Neutral antisite Mo on the Hf sublattice (Mo_Hf) in HfMoSb [I4/mmm] (30-atom host supercell) was studied in r²SCAN, where its mean outward relaxation of the nearest neighbours around the defect equals -0.052 Å and its maximum change in position of a host atom equals 0.090 Å.

Within r2SCAN+rVV10, a (010) slab of K2S2O5 [P2_1/m] (9.2 Å thick layer) is found to have an E_vac − E_CBM of 2.32 eV.

A neutral Li interstitial defect (Li_i) in TiSn3S6Se2 [R-3m] (24-atom host supercell) was studied in HSE, where its theoretical widest DOS gap near the Fermi level EF equals 0.953 eV and its theoretical E_gap (HOMO-LUMO) equals 0.000 eV.

Within DFT-LDA, a neutral Mg-site vacancy (V_Mg) (site 2 of 2) in Mg2ScSbO6 [R3] (supercell size: 40 atoms, reference: pure elements) (remark: doubtful: it includes the strain energy of another functional's geometry) is found to have a formation energy of 9.74 eV.